Calculations on an In atom (bonded to 5 O; 3.45 Å from the defect) at interstitial H (charge +1; as a hydroxyl; nearest metals Ga at 2.3 Å, Ga at 2.5 Å, In at 3.2 Å, Ga at 3.4 Å and In at 3.5 Å) in amorphous InGaZnO4 quenched at 270 K/ps with HSE06 on r²SCAN geometries (remark: such values missed their lab check, which had only other elements; a learned potential made the glass; includes a lasting rearrangement of the glass) yield a ¹¹⁵In nuclear quadrupole coupling constant (C_Q) of 77 MHz.